Task: estimate the r2SCAN+rVV10 result for C₁₂H₁₂CdN₄O₅S in P1̄.
Answer: elastic stiffness constant C44 3.6 GPa, elastic stiffness constant C55 4.5 GPa, elastic stiffness constant C66 6.0 GPa, elastic stiffness constant C14 0.7 GPa, elastic stiffness constant C15 -2.5 GPa and elastic stiffness constant C16 0.4 GPa